First-principles data

crystal; space group; case; functional; remark; result
VMnIrNi; Pmmm, no. 47; -; PET-OMat-S (machine-learned potential); -; formation energy -0.34 eV/atom
CrWN2; Cm, no. 8; (001) in-plane biaxial strain of -0.75%; PBEsol+DMFT; -; "largest lasting moment of a d shell in the paramagnet 2.227 μB; largest instantaneous moment of a d shell 2.712 μB"
Au2Co2TeO6; C2/m; +3% biaxial strain in the (010) plane; hybrid DFT (HSE06); -; computed band gap 1.09 eV
NiAuAl4; P3m1, no. 156; -; EAM (force field); doubtful: it relaxed to a cell whose proportions differ from the given one's by over 8%; bulk modulus 94 GPa
ScTaCoSi2; C2/m, no. 12; external pressure of 4 GPa; AM05; -; density of states within about 0.2 eV of the Fermi level 0.657 states/eV per atom
Ag2ZnSiTe4; I-4, no. 82; -; DFT (r2SCAN); -; computed band gap 1.06 eV
anti-CdI2-type Ti2O; P-3m1; -; DFT (r2SCAN); -; formation energy -2.01 eV/atom
SnSiTe3; P-31m, no. 162; (0001) in-plane biaxial strain of -1.5%; hybrid DFT (HSE06); -; computed band gap 0.00 eV
Cs3RbSe2; Fmmm, no. 69; -; SevenNet-0+D3(BJ) (machine-learned potential); -; "shear modulus (Hill average) 4.80 GPa; Young's modulus (Hill average) 12.91 GPa; highest zone-centre vibration of the computed cell 92.01 cm⁻¹; energy relative to the P-4m2 order -0.976 meV/atom; Poisson's ratio (Hill average) 0.344; longitudinal speed of sound in a polycrystal 2.330 km/s"
Ti4Nb4Ta4CoCu3; P-43m, no. 215; -; hybrid DFT (HSE06); doubtful: the cells may be in different spin or electronic states, so their differences needn't come from the stated change; formation energy 0.16 eV/atom
IrNi2Si4; R-3m, no. 166; -; GFN1-xTB (tight binding); -; lowest optical phonon at the zone centre (negative if imaginary) 62.00 cm⁻¹
GaBP2; R3m, no. 160; -; DFT (r2SCAN); -; electron effective mass 0.36 m_e
W3MoO12; Pmm2, no. 25; external pressure of 8 GPa; CHGNet 0.3.0 (machine-learned potential); -; volume 13.8 Å³/atom
In2Ga2S3Te; Pm; -; PET-OMat-S (machine-learned potential); doubtful: it relaxed to a cell whose proportions differ from the given one's by over 8%; lowest optical phonon at the zone centre (negative if imaginary) 46.01 cm⁻¹
Lu2C2N4O; C2/c; -1% biaxial strain in the (001) plane; hybrid DFT (HSE06); -; volume 11.2 Å³/atom
CuNiSbS3; P212121; -0.5% biaxial strain in the (001) plane; DFT (PBEsol); -; computed smallest direct gap 0.244 eV
KIrO2; P-3m1, no. 164; -; GAM; -; "hole mass (harmonic mean over directions) 2.228 m_e; shear modulus (Hill average) 47.02 GPa; Young's modulus (Hill average) 122.2 GPa; elastic constant C11 220.8 GPa; elastic constant C12 72.02 GPa"
C6HF2N3O6; C2, no. 5; external pressure of 1.5 GPa; HSE06+D3; -; "computed smallest direct gap 4.307 eV; hole mass (harmonic mean over directions) 3.152 m_e"
Sb4S3; R-3m; -0.5% biaxial strain in the (0001) plane; rev-vdW-DF2; -; volume 26.1 Å³/atom
WSn2O6; P4_2/mnm, no. 136; -; HLE17; -; density of states within about 0.4 eV of the Fermi level 0.284 states/eV per atom
CaVS3; Pnma, no. 62; -; DFT (r2SCAN); -; "density 3.265 g/cm³; mean distance to the nearest neighbour 2.469 Å; lattice constant a 6.691 Å; lattice constant b 9.120 Å; lattice constant c 6.242 Å; mean distance from the S site to its 2 nearest neighbours 2.399 Å"
Ti2Mn4Al3; P-3m1, no. 164; -; SCAN; -; computed band gap 0.00 eV
PrVOSe2; C2/m, no. 12; -; DFT (PBEsol); -; "density of states within about 0.2 eV of the Fermi level 1.771 states/eV per atom; spin polarisation near the Fermi level 98.17 %; largest spin moment on one atom 1.897 μB"
HfZr2Zn3; I4/mmm, no. 139; I4/mmm ordering, 67% unlike pairs; PET-OMAD-S (machine-learned potential); -; volume 17.7 Å³/atom